Computed values

formula & space group & case & functional & remark & result \\
\hline
(100)-oriented Ba1 Ga2 Ge2 surface & Cmcm & 8.8 Å film & DFT (r2SCAN) & - & workfunction 3.3 eV \\
C3 Ti2 W2 & C2/m & - & DFT (PBEsol) & - & formation energy -0.6 eV/atom \\
Ge1 Mg2 Pt1 Sr1 & I4mm & - & DFT (r2SCAN) & - & electronic density of states near the Fermi level (within about 0.4 eV) 0.410 states/eV per atom \\
Ti4Ru & R-3m & (11-20) surface, 4.4 Å film & DFT (PBEsol) & - & workfunction 4.2 eV \\
B-vanadium(V) oxide & - & Ni$_{V}$ defect, 1 in 8 & r2SCAN+rVV10 & - & net magnetic moment of the simulation cell (spin only) 1 Bohr magnetons; highest spin magnetic moment among all atomic sites 0.798 Bohr magnetons \\
Al5 Ni1 Pt3 & P3m1 & Ni$_{i}^{0}$ defect, 36-atom cell, from the pure elements & DFT (r2SCAN) & - & energy of formation -1.1 eV \\
(11$\bar{2}$0)-oriented Ca1 H1 Sb1 Zn1 surface & R$\bar{3}$m & 8.6 Å film & hybrid DFT (HSE06) & - & ionization potential (IP) 4.7 eV \\
Ba1 I1 Pb1 & R$\bar{3}$m & nanosheet, 2 layers & DFT-LDA & doubtful & workfunction 4.9 eV \\
Pt1 Se4 Te1 & P$\bar{1}$ & nanosheet, 1 layer & DFT-LDA & - & electron affinity 4.9 eV \\
CoCu2Al4 & Cm & (010) surface, 5.5 Å film & DFT-LDA & - & magnetic moment per atom 0.1 μB/atom \\
S2 Se6 Ta1 W3 & P$\bar{6}$m2 & Se$_{S}^{0}$ defect, 48-atom cell, from the pure elements & DFT-LDA & doubtful: it includes the strain energy of another functional's geometry & energy of formation 0.4 eV \\
Ba1 O3 Sn2 & Pca2$_{1}$ & V$_{Sn}^{0}$ defect (site 2 of 2), 24-atom cell, from the pure elements & WC & doubtful: it includes the strain energy of another functional's geometry & energy of formation 2.3 eV \\
chromium gallium carbide MAX phase & - & Co$_{Ga}$ defect, 1 in 8 & DFT (PBEsol) & - & electronic density of states near the Fermi level (within about 0.4 eV) 0.897 states/eV per atom; spin polarization near the Fermi level -5.08 %; net magnetic moment of the simulation cell (spin only) 2.656 Bohr magnetons; highest spin magnetic moment among all atomic sites 1.360 Bohr magnetons \\
Mg3 Nb2 O8 & C2/m & F$_{O}$ defect (next to 1 Nb), 1 in 16 & hybrid DFT (HSE06) & doubtful: it includes the strain energy of another functional's geometry & substitutional energy 0.8 eV \\
As4 Ni3 Pd1 Ti1 Zr2 & P1 & V$_{As}^{0}$ defect (9-fold site), 33-atom cell, from the pure elements & DFT (PBEsol) & - & energy of formation 3.4 eV \\
Ba2 Ca1 O4 Sr1 & P2/m & V$_{Ba}^{0}$ defect (site 1 of 2), 32-atom cell & hybrid DFT (HSE06) & - & computed largest energy gap near the Fermi level 2.878 eV; computed energy gap between occupied and unoccupied states 1.127 eV; net magnetic moment of the simulation cell (spin only) 2 Bohr magnetons; highest spin magnetic moment among all atomic sites 0.494 Bohr magnetons \\